Simulation summary

HISS gives an N vacancy with added H and F near the interface of Al2O3 on GaN(0001) (d = 1.5 Å into GaN, interface 1: Ga-polar GaN(0001)/Al2O3) (remark: one site in one model; one charge is only metastable; includes a wider rearrangement of the stack; an unsure charge correction; the same calculation in HSE06 missed its lab check) a -1/-3 CTL relative to the GaN VBM of 4.18 eV.